First-principles data

zirconium(IV) telluride in Fd-3m, using the TiTe2 cell parameters | mBEEF | density of states within about 0.4 eV of the Fermi level: 0.234 states/eV per atom
YAgAu2 in I4/mmm | DFT-PBEsol | Poisson's ratio (Hill average): 0.427
Zr2CuZn in P4/mmm, using the Zr2AuZn cell parameters | DFT (r2SCAN) | density of states within about 0.2 eV of the Fermi level: 1.104 states/eV per atom | mean Fermi velocity: 3.179 10⁵ m/s
Sr2NbO4 in I4/mmm, +2% strain applied along the [110] axis | HSEsol | calculated band gap: 0.00 eV